When Ca(BF4)2 (P4/nnc) is calculated with HSE06 hybrid DFT, the calculated VBM–CBM gap is 10.52 eV.